Computed values

(010) V9Cu surface in Cmmm, 5.9-Å-thick slab / HSE03 / N(E) within ~0.2 eV of EF 1.056 states/eV per atom
(110) Y3Cu2Al surface in P4/mmm, 7.3-Å-thick slab / hybrid DFT (HSE06) / N(E) within ~0.2 eV of EF 0.771 states/eV per atom
(11-20) Co2AgAl4 surface in R-3m, 4.2-Å-thick slab / MS0 / N(E) within ~0.2 eV of EF 0.563 states/eV per atom / spin polarisation in the vicinity of the Fermi level 14.08 % / maximum local spin moment 1.585 μB
(100) NiAuSn2 surface in Pmmn, 7.7-Å-thick slab / HSE03 / N(E) within ~0.2 eV of EF 0.454 states/eV per atom